Calculations on Pb₂MgSnTe₄ in R3̄m, No. 166 with PBEsol yield an elastic Debye temperature of 197.1 K.